Q: What does DFT-PBEsol give for BaMgIn3 (I-4m2, No. 119) (remark: without LO-TO splitting)?
A: The top zone-centre optical mode is 197 cm^-1.

Task: estimate the N12 result for Ga4B2As3Sb3 (P3m1, No. 156) (+0.5% biaxial strain in the (0001) plane) (remark: without LO-TO splitting).
Answer: top zone-centre optical mode 631 cm^-1

Task: estimate the DFT-HSE06 result for CdY2SiO6 (R-3, No. 148) (on the lattice of CdLa2SiO6) (remark: without LO-TO splitting).
Answer: top zone-centre optical mode 695 cm^-1

Q: What does DFT-PBEsol give for chalcopyrite AgAlS2 (I-42d) (-1% uniaxial strain along [001]) (remark: without LO-TO splitting)?
A: The top zone-centre optical mode is 435 cm^-1.